First-principles data

According to r2SCAN+rVV10, a shorted metal-ferroelectric-metal structure of Pca2_1 Hf0.5Zr0.5O2(001) with Ti-terminated TiN(111) as top and bottom electrodes (8 cation planes thick, ordered alloy, rock-salt TiN strained to fit the film, abrupt single-domain model, polarization counted from cubic fluorite, with 1/2 F added for each outermost cation at its top interface, polarized toward the top interface, at the interface that the polarization points away from) (remark: not checked against measurements) has a density of atomic contacts across the interface between film-side Hf and electrode-side Ti of 12.6 per nm², a minimum distance between Hf in the film and Ti in the electrode of 2.93 angstrom and an average length of interfacial contacts between Hf atoms of the film and Ti atoms of the electrode of 3.40 angstrom.